Ga<sub>2</sub>CuPSe<sub>2</sub> [I-4m2, tetragonal] by HSE -> volume 21.5 A^3/atom
VTi2SiC4 [P3m1], -1% uniaxial strain along [11-20] by r²SCAN -> volume 11.9 A^3/atom
Tl2VF6 [Fm-3m], +1.6% uniaxial strain along [111] by PBEsol+SOC (remark: doubtful: the average over energy may be far from the value at the Fermi level itself, and can even change the other way) -> near-Fermi-level density of states (DOS, window half-width ≈ 0.2 eV) 0.866 states/eV per atom
tristrontium diphosphide (Sr<sub>3</sub>P<sub>2</sub>) [C2/m, monoclinic] by HSE -> formation energy per atom -1.18 eV atom⁻¹ [experimental value: Sr3P2 (phase not stated): formation enthalpy = -152 kcal/mol (298 K)]
stannous oxide (SnO) [Pmn2<sub>1</sub>, orthorhombic], +1.2% shear deformation between [100] and [001] by r²SCAN+rVV10 (remark: without LO-TO splitting) -> highest-frequency Γ mode without LO–TO splitting 527 1/cm
CsTlCu2Br3Cl [P1], +2.4% biaxial strain in the (001) plane by HSE -> computed minimum vertical band gap 3.985 eV
MoV [Cmmm, orthorhombic] by GGA-PBEsol -> formation energy per atom -0.10 eV atom⁻¹
PdPt [P-6m2, hexagonal] by r²SCAN -> volume 15.2 A^3/atom
AlSnY<sub>2</sub>C [P4/mmm, tetragonal] by vdW-DF2 -> near-Fermi-level density of states (DOS, window half-width ≈ 0.2 eV) 0.529 states/eV per atom
TlKH<sub>2</sub>I<sub>4</sub> [I422, tetragonal] by MS1 -> volume 35.9 A^3/atom
Zn<sub>5</sub>MgS<sub>2</sub>Se<sub>4</sub> [Cm, monoclinic], -1.5% uniaxial deformation along [001] by r²SCAN -> lowest zone-center optical phonon frequency (negative if imaginary) 49.46 1/cm, mean high-frequency relative permittivity 5.650, orientationally averaged refractive index in the long-wavelength limit 2.377
In3Ga3NPSb4 [Pmm2] by SOGGA -> volume 25.8 A^3/atom